{"compound": "Ni3N", "space_group": "P6322", "system": "-1.2% biaxial strain in the (10-10) plane", "method": "PET-OMAD-S (machine-learned potential)", "strain energy [meV atom⁻¹]": 2.642, "mean in-plane stress σ_∥ (positive = tensile) [GPa]": -3.740}
{"compound": "PbSnSeS", "space_group": "#25", "system": "+3% (100) biaxial strain", "method": "LDA", "strain energy [meV atom⁻¹]": 13.15, "mean in-plane stress σ_∥ (positive = tensile) [GPa]": 2.656}
{"compound": "BaScSiF", "space_group": "#129", "system": "-0.75% (100) biaxial strain", "method": "HISS", "strain energy [meV atom⁻¹]": 0.836, "mean in-plane stress σ_∥ (positive = tensile) [GPa]": -0.718}
{"compound": "Ir3Au", "space_group": "R-3m", "system": "+2% biaxial strain in the (0001) plane", "method": "SevenNet-0 (machine-learned potential)", "strain energy [meV atom⁻¹]": 11.40, "mean in-plane stress σ_∥ (positive = tensile) [GPa]": 5.966}
{"compound": "GeS2", "space_group": "I-42d", "system": "-1.5% biaxial strain in the (001) plane", "method": "r2SCAN", "strain energy [meV atom⁻¹]": 0.587, "mean in-plane stress σ_∥ (positive = tensile) [GPa]": -0.257}
{"compound": "SrMg2P2", "space_group": "#164", "system": "uniaxial [0001] strain of +0.8%", "method": "r2SCAN", "strain energy [meV atom⁻¹]": 0.431, "uniaxial stress (tension positive) [GPa]": 0.796}
{"compound": "PtN2O2", "space_group": "R-3m", "system": "+1.5% biaxial strain in the (0001) plane", "method": "rev-vdW-DF2", "strain energy [meV atom⁻¹]": 4.155, "mean in-plane stress σ_∥ (positive = tensile) [GPa]": 3.409}
{"compound": "LiSeSbS", "space_group": "#6", "system": "[001], [010] shear strain component = +1.5%", "method": "PBEsol", "strain energy [meV atom⁻¹]": 0.047, "shear stress τ [GPa]": 0.062}
{"compound": "Mg2C", "space_group": "Fm-3m", "system": "+2.25% biaxial strain in the (110) plane, other dimensions held", "method": "PET-OMat-S (machine-learned potential)", "strain energy [meV atom⁻¹]": 7.839, "mean in-plane stress σ_∥ (positive = tensile) [GPa]": 4.220}
{"compound": "Ba2HfS2Se2", "space_group": "I4/mmm", "system": "+1.2% biaxial strain in the (001) plane", "method": "rVV10+SOC", "strain energy [meV atom⁻¹]": 3.443, "mean in-plane stress σ_∥ (positive = tensile) [GPa]": 1.524}
{"compound": "ordered ZrMoAl0.75Ga0.25", "space_group": "#38", "system": "+1.2% (001) biaxial strain", "method": "r2SCAN", "remark": "doubtful", "strain energy [meV atom⁻¹]": 4.862}
{"compound": "beta-NaFeO2-type magnesium silicon nitride", "system": "+1.6% equibiaxial strain in (001), other strain components zero", "method": "r2SCAN+D4", "strain energy [meV atom⁻¹]": 7.543, "mean in-plane stress σ_∥ (positive = tensile) [GPa]": 7.293}
{"compound": "BeMg3SeTeS2", "space_group": "#8", "system": "uniaxial [010] strain of -0.8%", "method": "PBEsol", "strain energy [meV atom⁻¹]": 0.261, "uniaxial stress (tension positive) [GPa]": -0.448}
{"compound": "Ba2LiAuAs2", "space_group": "#187", "system": "-2% (10-10) biaxial strain", "method": "HSE06", "strain energy [meV atom⁻¹]": 6.763, "mean in-plane stress σ_∥ (positive = tensile) [GPa]": -2.081}
{"compound": "beta-vanadium(V) oxide", "system": "+1.2% (001) biaxial strain", "method": "r2SCAN+D3(BJ)", "strain energy [meV atom⁻¹]": 2.609, "mean in-plane stress σ_∥ (positive = tensile) [GPa]": 3.013}
{"compound": "ReO3-type tungsten(VI) oxide", "system": "[001], [110] shear strain component = +4.5%", "method": "CHGNet 0.3.0 (machine-learned potential)", "strain energy [meV atom⁻¹]": 4.397, "shear stress τ [GPa]": 2.131}
{"compound": "Al3PAs2", "space_group": "#44", "system": "+1.5% (001) biaxial strain", "method": "PET-OMat-S (machine-learned potential)", "strain energy [meV atom⁻¹]": 3.480, "mean in-plane stress σ_∥ (positive = tensile) [GPa]": 1.626}
{"compound": "rhombohedral perovskite LaCuO3", "system": "uniaxial ε_[11-20] = +2.4%, ε_⊥ = 0", "method": "MACE-MPA-0 (machine-learned potential)", "strain energy [meV atom⁻¹]": 4.758, "uniaxial stress (tension positive) [GPa]": 5.134}
{"compound": "Ga2Al5As2Sb5", "space_group": "R3m", "system": "-1.2% uniaxial strain along [0001]", "method": "PBEsol", "strain energy [meV atom⁻¹]": 1.226, "uniaxial stress (tension positive) [GPa]": -1.203}
{"compound": "half-Heusler TiCoSb", "space_group": "F-43m", "system": "+1.5% biaxial strain in the (001) plane, other dimensions held", "method": "PET-MAD-S 1.6 (machine-learned potential)", "strain energy [meV atom⁻¹]": 7.624, "mean in-plane stress σ_∥ (positive = tensile) [GPa]": 4.777}
{"compound": "Al2NP", "space_group": "#115", "system": "uniaxial [100] strain of -0.8%", "method": "LDA", "strain energy [meV atom⁻¹]": 0.345, "uniaxial stress (tension positive) [GPa]": -0.961, "ħω_p (directional average) [eV]": 1.711, "product of resistivity and electron mean free path, averaged over directions [10⁻¹⁶ Ω m²]": 79.03}
{"compound": "Cs2AuAs", "space_group": "#63", "system": "+0.75% (001) biaxial strain", "method": "PBEsol", "strain energy [meV atom⁻¹]": 0.443, "mean in-plane stress σ_∥ (positive = tensile) [GPa]": 0.266}
{"compound": "3R-tungsten diselenide", "system": "+0.5% (0001) biaxial strain", "method": "optB88-vdW", "strain energy [meV atom⁻¹]": 0.675, "mean in-plane stress σ_∥ (positive = tensile) [GPa]": 0.979}
{"compound": "SrNiF6", "space_group": "R-3m", "system": "-4.5% biaxial strain in the (11-20) plane", "method": "PBEsol", "remark": "doubtful: two programs disagree under PBEsol", "strain energy [meV atom⁻¹]": 21.59}